First-principles data

- stannite HgCu2SiTe4, at 3 GPa: r²SCAN volume 26.7 A^3/atom
- BiGa2AlN4 (space group Aem2): HSE energy relative to the I-4 ordering 2.118 meV/atom
- C12H24As2Te2 (space group P-1): PET-OMAD-S+D3(BJ) (machine-learned potential) (remark: without LO-TO splitting) highest-frequency Γ mode without LO–TO splitting 3029 cm^-1
- C4H12Br6O4Ta2 (space group P-1), at 1 GPa: HSE12+SOC (remark: doubtful) electron effective mass 5.68 mₑ